Computed values

Q: What does r2SCAN give for LaSeO in Cmce?
A: The ρ is 6.177 g cm⁻³, the mean nearest-neighbor separation is 2.399 Å, the lattice parameter a is 13.60 Å, the b is 6.084 Å, the c-axis length is 6.078 Å and the avg. 1NN shell distance (Se site) is 2.387 Å.

Q: What does PBEsol give for Sc2In2GaN5 in #160 (at 5 GPa)?
A: The lattice parameter a is 3.178 Å, the c-axis length is 38.18 Å, the ρ is 6.852 g cm⁻³, the mean nearest-neighbor separation is 2.212 Å, the min. Sc–1NN distance is 2.208 Å and the largest Sc–ligand distance in the first coordination shell is 2.215 Å.

Q: What does PBEsol give for BaAgPO4 in I-4?
A: The lowest optical-branch frequency at the BZ center (negative for an imaginary mode) is -37.84 1/cm, the energy at which optical absorption first reaches 10 per micrometre is 5.471 eV, the power reflection coefficient at 589 nm is 8.110 %, the refractive index at 589 nm is 1.796, the extinction coefficient k at 589 nm is 0.000 and the refractive index at 193 nm is 2.065.

Q: What does PBEsol give for Y3SiN in #63 (+1% biaxial strain in the (001) plane)?
A: The average volume per atom is 20.4 Å³/atom.

Q: What does HSE06+D3 give for Bi3SbSe2Te4 in #6 (-2% biaxial strain in the (010) plane)?
A: The largest Se–ligand distance in the first coordination shell is 3.079 Å.

Task: estimate the HSE06 result for V2Fe in #164.
Answer: D(E) averaged from about 0.2 eV below to about 0.2 eV above EF 0.229 states/eV per atom

Task: estimate the HSE06 result for Ag2HfSO6 in #225 (at 7.5 GPa).
Answer: average volume per atom 10.0 Å³/atom

Q: What does r2SCAN give for Mg2ZrTiIr2Zn2 in #115?
A: The incompressibility is 142 GPa.

Task: estimate the SevenNet-0 (machine-learned potential) result for Zr3CrN4 in #166.
Answer: incompressibility 225 GPa

Task: estimate the PBEsol result for Hf3Ga2 in P4/mbm (on the lattice of Hf3Si2).
Answer: D(E) averaged from about 0.2 eV below to about 0.2 eV above EF 0.988 states/eV per atom, GH 93.84 GPa, Hill-averaged Young's modulus 237.2 GPa, elastic stiffness c11 296.4 GPa, elastic stiffness c12 100.3 GPa and elastic stiffness c13 126.5 GPa

Q: What does GLLB-SC give for YAuO2 in #194?
A: The theoretical energy band gap is 4.78 eV.

Q: What does r2SCAN+rVV10 give for Mo2Ru7Co3 in #6 (+6.75% shear strain between [100] and [010])?
A: The theoretical energy band gap is 0.00 eV.

Task: estimate the r2SCAN result for Ag2ZnSiSTe3 in #8.
Answer: hole effective mass (harmonic mean over directions) 0.518 m_e

Task: estimate the rMS-RPBEl result for half-Heusler VCoGe.
Answer: formation energy from the elements -0.44 eV atom⁻¹

Task: estimate the r2SCAN+D3(BJ) result for HfZrSnS3Se3 in #8 (on the lattice of HfZrTiS3Se3) (remark: doubtful).
Answer: extinction coefficient k at 589 nm 1.123

Q: What does HSE06 give for ZrPdCuIn in F-43m?
A: The theoretical energy band gap is 0.00 eV.